* dication [Ga(C6H5N3)(OH)(H2O)4]²⁺ in water, octahedral, singlet, ligand bound by 1 ring N, protonated at ring N; ligand, in any protonation state: benzotriazole: B3LYP-D4/C-PCM with no outer waters d(Ga–N_ring) 2.043 Å, r(Ga-OH) 1.851 Å, shortest Ga–OH2 bond length 2.053 Å, max. gallium–water bond length r(Ga–Ow) 2.081 Å